First-principles data

## tetragonal LiAlTiSe4 in I-4, no. 82
DFT (PBEsol) results
193 nm extinction coefficient: 1.472

## hexagonal RbAs4N3O6 in P6/mmm, no. 191
SOGGA results
193 nm extinction coefficient: 1.389
direction-averaged n(0): 1.890
optical birefringence (extraordinary minus ordinary): -0.153

## orthorhombic Cs4Pb2Cl4IBr3 in Amm2, no. 38
DD-RSH-CAM results
remark: doubtful
193 nm extinction coefficient: 0.928

## tetragonal AgAsF4 in P4/mmm, no. 123
DFT (PBEsol) results
193 nm extinction coefficient: 0.888